First-principles data

| formula | symmetry | case | expt. | method | remark | result |
|---|---|---|---|---|---|---|
| PdCo | Pm-3m, no. 221 | - | PdCo (phase not stated): ordered moment 1.97 μB (for Co, neutron diffraction) | revPBE | - | near-Fermi-level density of states (DOS, window half-width ≈ 0.2 eV) 1.683 states/eV per atom; average vF 2.321 10⁵ m/s; near-EF spin polarization -88.82 %; maximum local spin moment 2.053 Bohr magnetons |
| Cs5RbCl6 | P2/m | - | - | PET-MAD-S 1.6 (machine-learned potential) | without LO-TO splitting | maximum zone-center phonon frequency (no LO-TO splitting) 165 1/cm |
| GaAlAsSb | R3m | - | - | LDA | - | volume 25.3 Å^3/atom |
| AlF3 (aluminium trifluoride) | Pm-3m, no. 221 | biaxial ε∥ = -0.75%, (111) plane | unstrained AlF3 (R-3c): static permittivity 6 | PBEsol | - | low-frequency dielectric constant 4.7 |
| AgSc | P4/nmm, no. 129 | - | - | PBEsol | - | min. optical phonon freq. at Γ (imag. as negative) 110.6 1/cm |
| CdCl2-type cobaltous chloride | R-3m, no. 166 | +1.6% strain along [11-20], no Poisson relaxation | unstrained CoCl2 (rhombohedral, R-3m): ordered moment 3.1 μB (for Co, neutron diffraction) | r²SCAN+rVV10 | - | maximum local spin moment 2.619 Bohr magnetons |
| Cd2As2O7 (cadmium diarsenate) | C2/m, no. 12 | constrained to the Zn2As2O7 lattice | - | PBEsol | - | directionally averaged hole effective mass (harmonic mean) 1.512 m_0 |
| Zn2As2O7 | C2/m | +2.4% biaxial strain in the (010) plane, other dimensions held | - | MACE-MPA-0 (machine-learned potential) | - | total energy per atom referenced to zero strain 10.39 meV/atom; mean in-plane stress σ∥ (positive = tensile) 5.207 GPa |